Calculated properties

ωB97M-V//ωB97X-D3(BJ) run on gas-phase dissociative ionization e⁻ + AlMe2(NEt2) → AlMe2 + NEt2⁺ (rearranged) + 2 e⁻ (remark: not checked against measurements) finished: thermochemical reaction threshold ΔE(0 K) = 9.19 eV
RPBE//r2SCAN+rVV10 run on S adsorbed on clean Ni(111), coverage 19.2 nm⁻², reaction 1/2 S2(g) → S(surface), surface unit cell of 0.62 nm² (remark: r2SCAN+rVV10 missed its lab check; a rebuilt layer, which a real surface needn't reach; its electronic state is in doubt) finished: mean reaction energy between zero coverage and this coverage = -1.32 eV, interval-averaged reaction energy (coverage from 14.4/nm² to the current coverage) = -1.08 eV
RPBE-D3//r2SCAN+rVV10 run on CF2 adsorbed on the hydroxylated monoclinic ZrO2 (-111) surface (4.5 bridging OH/nm²), molecular adsorption, coverage 0.75 nm⁻² (remark: not checked against measurements; at best metastable, as a reacted form is lower in r2SCAN+rVV10) finished: binding energy to the surface (negative if bound) = -1.11 eV
r²SCAN run on YPd2Ge in Pnma, r2SCAN-relaxed structure, c < b < a finished: ρ₀λ product along a (constant mean free path approximation) = 34.7 ×10⁻¹⁶ Ω m², (ρ₀λ)_b, constant mean free path = 22.8 ×10⁻¹⁶ Ω m², resistivity–mean free path product for transport along c, constant-λ approximation = 48.8 ×10⁻¹⁶ Ω m², ρλ (constant λ, from direction-averaged σ) = 32.2 ×10⁻¹⁶ Ω m²
RPBE ΔSCF on r2SCAN+rVV10 geometries run on CoSi2(111) without adsorbates, its outer trilayer consisting of one Co plane between two Si planes, Si atom (bonded to 2 Cl, and to Co and Si of the surface) of intact adsorbed SiCl2, 0.91 nm⁻² coverage (remark: not checked against measurements) finished: Si 2p3/2 BE shift from Si with 2 bonded Cl neighbors in SiCl2 vapor (WF of the adsorbate-free surface added) = -3.34 eV
r²SCAN run on TiSi2 in Fddd, C54 structure, axes b < a < c, in tension along [100], other stresses relaxed finished: interatomic distance of the most elongated Ti-Si neighbor pair at 10% strain in tension = 3.095 Å, interatomic distance of the most elongated Ti-Si neighbor pair at 11.2% strain in tension = 3.160 Å, interatomic distance of the most elongated Ti-Si neighbor pair at 11.6% strain in tension = 3.181 Å, interatomic distance of the most elongated Ti-Si neighbor pair at 11.9% strain in tension = 3.203 Å, interatomic distance of the most elongated Ti-Si neighbor pair at 12.2% strain in tension = 3.226 Å, interatomic distance of the most elongated Ti-Si neighbor pair at 12.5% strain in tension = 3.279 Å
r²SCAN run on an O vacancy in amorphous In-Ga oxide (In:Ga = 1:2), mean over O sites bonded to 3 Ga (remark: a learned potential made the glass; not checked against measurements) finished: energy relative to the mean O site, charge state +2 = 0.07 eV
BEEF-vdW on rescaled rev-vdW-DF2 geometries run on P_Al in RhAl(110) (Al/Rh-terminated, site depth 2.2 Å) (remark: the same calculation in rev-vdW-DF2 missed its lab check on pure metals) finished: substitution energy E_sub with PH3 gas minus 3/2 H2 as the P reservoir and solid Al as the Al reservoir = 1.46 eV, E_seg (vs. equivalent site 4.3 Å deep, negative when this site is preferred) = -0.53 eV
rev-vdW-DF2 run on H/Si(110) (H-capped everywhere but the reacting site), band of the Si-H stretch of SiH bonded to three Si (2 modes per cell) at the reacting site before the step AsH3(g) → AsH2* + H* (at two bonded surface atoms (bare Si and bare Si)), 1.3 nm² supercell (remark: not checked against measurements) finished: IR intensity per cell from the dynamic dipole normal to the surface = 20 km/mol
r2SCAN on r2SCAN+rVV10 geometries run on trimethylsilylated α-cristobalite SiO2(101) (2.4 OSiMe3/nm², 2.4 OH/nm²), C atom (in a molecule with no bond to the surface; bonded to H and 2 C) of intact adsorbed acetylacetone (enol), 0.61 nm⁻² coverage (remark: one of several forms of this termination; at best metastable, as a reacted form is lower) finished: Bader atomic charge q(C) in the electronic ground state = 0.06 e, C Bader charge (core-hole state, incl. hole charge) = -1.27 e, adsorbate Bader electron gain in the core-hole state (overstates charge transfer) = 0.08
LAK on r2SCAN geometries run on amorphous 5:1:3 indium-gallium-zinc oxide, Zn atom (bonded to 4 O at 1.94 to 2.24 Å), no defects, quench #4 (remark: such values missed their lab check; a learned potential made the glass) finished: electric quadrupole interaction constant C_Q(⁶⁷Zn) = 25.7 MHz
r²SCAN run on amorphous 1:3:6 indium-gallium-zinc oxide, O atom (bonded to 1 Ga and 3 Zn; 3.81 Å from the defect) at interstitial H (charge -1; as a hydroxyl; nearest metals Zn at 2.4 Å, Zn at 2.4 Å, In at 2.6 Å, Zn at 2.7 Å and Zn at 2.7 Å) (remark: such values missed their lab check; a learned potential made the glass; metals trap two of the electrons, and in HSE06 such forms are almost never as stable as charge +1) finished: ¹⁷O C_Q = -2.15 MHz, quadrupolar asymmetry parameter η_Q = 0.32